{"compound": "Sc₅Al₃N₈", "space_group": "No. 81", "system": "phosphorus substituting for nitrogen (next to 2 Al and 2 Sc), 1 of 16 replaced", "method": "TPSSh", "calculated max. energy gap near EF [eV]": 2.693, "calculated electronic gap between occupied and empty levels [eV]": 2.693}
{"compound": "Mg5In4Ga", "space_group": "P4/mmm", "method": "DFT (PBEsol)", "N(E) within ~0.4 eV of EF [states/eV per atom]": 0.376}
{"compound": "La₂TaIr₃Si₄", "space_group": "No. 115", "system": "tungsten substituting for tantalum, 1 of 4 replaced", "method": "DFT (PBEsol)", "substitutional energy [eV]": 0.7}
{"compound": "SrCo₂PAs", "space_group": "No. 107", "system": "(100) surface plane, film thickness 3.8 Å", "method": "PBEsol+SOC", "N(E) within ~0.2 eV of EF [states/eV per atom]": 0.960, "largest atomic spin magnetic moment [Bohr magnetons]": 0.771, "largest single-atom μ_orb (magnitude) [Bohr magnetons]": 0.034}
{"compound": "CdTe", "space_group": "Pmmn", "system": "In substituting for Cd (site 2 of 2), 1 in 12", "method": "DFT (r2SCAN)", "lattice constant a [Å]": 4.656, "b-axis length [Å]": 14.40, "c [Å]": 6.901, "mean distance between the dopant and its 4 nearest neighbours [Å]": 2.951, "relative change in mean atomic volume [%]": 0.869}
{"compound": "Mo₂S₂SeTe", "space_group": "No. 156", "system": "bismuth substituting for selenium, 1 of 4 replaced", "method": "r²SCAN+D3(BJ)", "lattice constant a [Å]": 3.316, "mean distance between the dopant and its 3 nearest neighbours [Å]": 2.844, "relative change in mean atomic volume [%]": 1.197}
{"compound": "Cd₂OSe", "space_group": "No. 36", "system": "(110) surface plane, film thickness 10.8 Å", "method": "N12", "remark": "doubtful: the cells may differ in a second way, such as a distortion that only some of them made, so their differences needn't come from the stated change", "VBM depth below vacuum [eV]": 5.3}
{"compound": "Mg₂CrCo₃S₈", "space_group": "No. 166", "method": "PBEsol+SOC", "remark": "not the ground state", "largest atomic spin magnetic moment [Bohr magnetons]": 2.767, "largest single-atom μ_orb (magnitude) [Bohr magnetons]": 0.020}
{"compound": "Al4As3Sb", "space_group": "P3m1", "system": "neutral Al-on-As antisite (site 4 of 6), 64-atom cell, from the pure elements", "method": "PET-MAD-S 1.6+D3(BJ) (machine-learned potential)", "formation energy E_f [eV]": 4.3}
{"compound": "ScGa3Al3N7", "space_group": "Cm", "system": "neutral Al vacancy (site 3 of 3), 42-atom cell", "method": "DD-RSH-CAM", "remark": "doubtful", "calculated max. energy gap near EF [eV]": 1.447}
{"compound": "La₃Pd₂Au₃", "space_group": "No. 63", "method": "hybrid DFT (HSE06)", "remark": "doubtful: it includes the strain energy of another functional's geometry", "ΔEf [eV/atom]": -0.9}
{"compound": "PtTeCl₂", "space_group": "No. 2", "system": "2D sheet, layer count 4", "method": "N12-SX", "calculated band gap Eg [eV]": 1.9}
{"compound": "Pt5PdZn2", "space_group": "Pbam", "system": "neutral Zn-on-Pt antisite (site 3 of 3), 32-atom cell", "method": "hybrid DFT (HSE06)", "N(E) within ~0.4 eV of EF [states/eV per atom]": 0.585}
{"compound": "In₃GaNAs₃", "space_group": "No. 1", "system": "lead substituting for gallium, 1 of 4 replaced", "method": "PET-OMat-S (machine-learned potential)", "substitutional energy [eV]": 1.1}
{"compound": "YScN2", "space_group": "P-3m1", "system": "neutral N vacancy (next to 3 Sc and 3 Y), 48-atom cell, from the pure elements", "method": "DFT (r2SCAN)", "formation energy E_f [eV]": 3.7}
{"compound": "Mg2TaN3", "space_group": "C2/m", "system": "Mo substituting for Ta, 1 in 6", "method": "TM", "remark": "doubtful: it includes the strain energy of another functional's geometry", "substitutional energy [eV]": 2.8}